Simulation summary

[r²SCAN-D4//ωB97X-D3(BJ)] gaseous Y(tBu)Cl2, name: (tert-butyl)dichloroyttrium (remark: not checked against measurements): vertical ionization energy = 7.78 eV, adiabatic ionization energy = 7.02 eV, VEA = 0.83 eV, EA (adiabatic) = 1.20 eV, anion VDE = 1.29 eV
[CCSD(T)//ωB97X-D3(BJ)] gaseous CoO(OH), name: hydroxooxocobalt (remark: not checked against measurements): vertical ionization energy = 10.88 eV, VEA = 2.31 eV, EA (adiabatic) = 2.36 eV, anion VDE = 2.60 eV
[ωB97M-V//ωB97X-D3(BJ)] gaseous GeH3(OMe), name: methoxygermane (remark: not checked against measurements): vertical ionization energy = 10.13 eV, adiabatic ionization energy = 9.52 eV
[B2GP-PLYP-D3(BJ)//ωB97X-D3(BJ)] gaseous AlOCl, name: chlorooxoaluminium (remark: not checked against measurements): vertical ionization energy = 10.28 eV, adiabatic ionization energy = 10.01 eV, VEA = 0.90 eV, EA (adiabatic) = 1.63 eV, anion VDE = 2.42 eV
[PBE0-D3(BJ)//ωB97X-D3(BJ)] gaseous Se(NH2)2, name: diamidoselenium (remark: not checked against measurements): vertical ionization energy = 8.80 eV, adiabatic ionization energy = 7.91 eV
[r²SCAN-D4//ωB97X-D3(BJ)] gaseous InCl2(NEtMe), name: dichloro(ethylmethylamido)indium (remark: not checked against measurements): vertical ionization energy = 8.23 eV, VEA = 0.44 eV, EA (adiabatic) = 1.94 eV, anion VDE = 2.58 eV
[PBE0-D3(BJ)//ωB97X-D3(BJ)] gaseous HfCl3(OPh), name: trichloro(phenoxo)hafnium (remark: not checked against measurements): vertical ionization energy = 8.83 eV, adiabatic ionization energy = 8.41 eV, VEA = 0.23 eV, EA (adiabatic) = 0.91 eV, anion VDE = 2.29 eV
[PBE0-D3(BJ)//ωB97X-D3(BJ)] gaseous B(tBu)Cl2, name: (tert-butyl)dichloroborane: vertical ionization energy = 10.26 eV, adiabatic ionization energy = 9.42 eV